First-principles data

compound & symmetry & system & method & remark & result \\
\hline
Zn$_{3}$HgSe$_{4}$ & Pmn2$_{1}$, No. 31 & hole self-trapping & r2SCAN+rVV10 & no self-trapped carrier was found & E$_{trap}$ 0.00 eV \\
tetragonal calcium wolframate & - & electron trapped by its own lattice distortion & r²SCAN & - & E$_{trap}$ 0.81 eV; energy level below the conduction band minimum 1.87 eV; distortion energy E$_{dist}$ 1.06 eV; migration barrier 0.31 eV \\
boron subarsenide (B$_{6}$As) & R-3m, No. 166 & electron trapped by its own lattice distortion & r²SCAN & no self-trapped carrier was found & E$_{trap}$ 0.00 eV \\
β-magnesium pyrovanadate & - & electron trapped by its own lattice distortion & r²SCAN & - & E$_{trap}$ 0.83 eV; energy level below the conduction band minimum 1.76 eV; distortion energy E$_{dist}$ 0.93 eV; migration barrier 0.33 eV \\
BaTiO3 & C2221 & self-trapped hole & r²SCAN & - & E$_{trap}$ 0.67 eV; level energy relative to the VBM (E − E$_{VBM}$) 1.95 eV; distortion energy E$_{dist}$ 1.28 eV \\
Bi4Ge3O12 & I-43d & self-trapped electron & r²SCAN & - & E$_{trap}$ 0.43 eV; energy level below the conduction band minimum 2.33 eV; distortion energy E$_{dist}$ 1.90 eV; migration barrier 0.43 eV \\
HfCu$_{2}$Te$_{3}$ & C2/m, No. 12 & hole self-trapping & r²SCAN & no self-trapped carrier was found & E$_{trap}$ 0.00 eV \\
Al$_{2}$Sr$_{5}$Sb$_{6}$ & Pnma, No. 62 & hole self-trapping & r2SCAN+rVV10 & no self-trapped carrier was found & E$_{trap}$ 0.00 eV \\